{"compound": "trigonal Mn2HgCdTe4", "space_group": "P3m1", "method": "AM05", "remark": "not the ground state", "magnetic moment [μ_B/atom]": 1.25}
{"compound": "tetragonal LiLa5S8", "space_group": "I-4", "method": "TASK", "m_e* [mₑ]": 0.73}
{"compound": "monoclinic CdSbO2F", "space_group": "P21/m", "system": "+1% biaxial strain in the (100) plane", "method": "HSE06+D3(BJ)", "remark": "without LO-TO splitting", "highest phonon wavenumber at q = 0 (without LO–TO splitting) [1/cm]": 686}
{"compound": "trigonal ZnHgCd4S6", "space_group": "P3m1", "method": "Stillinger-Weber (force field)", "frequency of the lowest Γ-point optical mode (negative values denote imaginary frequencies) [1/cm]": 37.58}